Compound, Symmetry, Method, Volume [Å³/atom]
rhombohedral In7GaP5Sb3, R3m, MACE-MPA-0+D3(BJ) (machine-learned potential), 28
monoclinic Tl3Bi3Te5Se, Cm, PET-OMAD-S (machine-learned potential), 33